First-principles data

[LAK] hexagonal SrNi2Ge (space group P63/mmc) (remark: not checked against measurements): Fermi surface area summed over both spins = 28.1 Å⁻², mean Fermi velocity = 6.24 ×10⁵ m/s, density of states at the Fermi level = 0.548 states/(eV atom)
[optB88-vdW//rev-vdW-DF2] CHOH* dissociation into CH* and OH* on Mo(321) (remark: not checked against measurements): reaction energy (each species adsorbed separately) = -2.32 eV
[r2SCAN with HSE06 band edges] 3C-SiC (space group F-43m), Nb on C's site (remark: less sure for a partly filled d or f shell; an unsure finite-size correction; a charge may not be stable): transition level above valence band (+3/+2) = 0.67 eV, transition level below conduction band (+3/+2) = 1.56 eV
[transition-state theory on r2SCAN+rVV10] a-Al2O3 with an OH site density of 7.2 sites/nm², reaction Mo(CO)6 → Mo(CO)5* + CO at a full inhibitor layer of 2,2,6,6-tetramethyl-3,5-heptanedione (enol) (bound by Hthd + OH* → C11H19O2* + H2O; 1.8 per nm²), 1.11 nm² surface unit cell, gas-phase pressure of 10 Pa (remark: not checked against measurements; a structure isn't fully relaxed; from a constrained structure, not a true saddle; one patch of a glass that a learned potential made; the slab has a lower form; with estimated vibrations): log10 of the prefactor of the reaction from the adsorbed state in s⁻¹ (250 °C) = 12.3, log10 of the rate constant of the reaction from the adsorbed state in s⁻¹ (250 °C) = -33.2